Calculated properties

formula, space group, method, remark, mixing energy relative to SrMg₂Bi₂ and SrMg₂Sb₂ in the I4/mmm structure [meV per atom]
SrMg2BiSb, Cmcm, Hartree-Fock, doubtful: the cell and its end members may not have kept one structure, 0.954